Simulation summary

Q: What does HSE06 at r²SCAN's lattice give for C<sub>i</sub> in zinc-blende Si<sub>0.5</sub>Ge<sub>0.5</sub> (an ordered alloy, charge 0, C2v symmetry)?
A: The average C–Si bond length (2 bonds of the defect C, 64-site supercell, single k-point) is 1.786 Å.